DFT-r2SCAN run on 180° polarization domain wall on the (010) plane of orthorhombic ZrO₂ (space group No. 29, Pca2_1), wall model: tetragonal pattern reversed, polar layers in register (local Pbca symmetry), ε_biaxial = -2% across the polar axis (remark: not checked against measurements) finished: change in polarization across the wall, with oxygen crossing the cation plane = 130.9 μC/cm²